| compound | case | functional | remark | energy relative to the polar form [meV per 8-atom cell] |
|---|---|---|---|---|
| NbOI$_2$ monolayer (NbOI$_2$ structure type) | at +4% biaxial strain, in a form with no polar shift, on the polar form's lattice | DFT (LDA) | not checked against measurements | 139.06 |
| single layer of NbOI2-type ZrOI2 | in a form with no polar shift, on its own relaxed lattice | DFT-PBEsol | not checked against measurements; it has no polar well | 0.0 |
| ordered monolayer of NbOI$_2$-type NbOClI with alternating Cl and I bridges whose metals pair up across Cl | in a form with the cell's two metals shifted opposite ways, on the polar form's lattice | r2SCAN+rVV10 | not checked against measurements | 4.9 |
| monolayer TaOCl$_2$ in the NbOI$_2$ structure | in a form with no polar shift, on the polar form's lattice | DFT-PBEsol | not checked against measurements; it has no polar well | 0.0 |
| an NbOI2-type monolayer of NbOF2 | in a form with the cell's two metals shifted opposite ways, on its own relaxed lattice | DFT-PBEsol | not checked against measurements | -13.47 |